1. isolated Si impurity in Y2O3 at Δμ(O) = −3 eV: VASP (PBEsol, Makov-Payne) relaxation energy of the first electron 0.585 eV, optical depth of the first electron 0.975 eV, binding energy 0.000 eV
2. fourfold vacancy beside Ti in polar HfO2 at Δμ(O) = −3 eV: VASP (PBEsol, Makov-Payne) relaxation energy of the first electron 1.01 eV, optical depth of the first electron 2.88 eV
3. fourfold-coordinated vacancy adjacent to Si and Sr in ZrO2 at Δμ(O) = −3 eV: VASP (PBEsol, Makov-Payne) relaxation energy of the first electron 0.778 eV, optical depth of the first electron 1.20 eV, correlation energy U -0.273 eV